First-principles data

InAl2BP4 in R3m, 4 GPa | mBEEF | mean atomic volume 18.6 Å³ per atom